HSE predicts that a sheet of HfZrS4 has a valence band maximum below the vacuum level of 7.0 eV.
DFT-LDA gives a (11-20)-oriented surface of N2TiZr (R-3m) (thickness t = 6.2 Å) a vacuum work function of 2.9 eV.
DFT-LDA predicts that a (11-20)-oriented surface of GeSi2 (P3m1) (film thickness: 7.8 Å, termination: H) has a valence band maximum below the vacuum level of 4.5 eV.
optB88-vdW gives a (110)-oriented surface of tiemannite (HgSe) (thickness t = 13.1 Å) (remark: doubtful: it includes the strain energy of another functional's geometry) an E_surf of 0.3 J/m2.